Simulation summary

compound, space group, case, theory, remark, result
Ni8CO, "P4/mmm, tetragonal", +2% uniaxial strain along [001], PBEsol, -, strain averaged over the two transverse directions -0.489 %
mercuric fluoride (HgF2), "P42/mnm, tetragonal", -, PBEsol, doubtful, average nearest-neighbour interatomic distance 2.038 angstrom; unit cell dimension a 4.956 angstrom; c 4.169 angstrom; average Hg-site bond length (6 nearest neighbors) 2.378 angstrom
Sn2HfRuO6, "Fm-3m, cubic", -, r2SCAN, -, DOS near E_F (about ±0.2 eV) 0.268 states/eV per atom; spin polarization P close to the Fermi level -100 %; max. atomic spin moment m_s 1.409 μ_B
Pb3Ge5, Pm, -, PET-OMat-S (machine-learned potential), -, atomic volume 31.0 Å^3/atom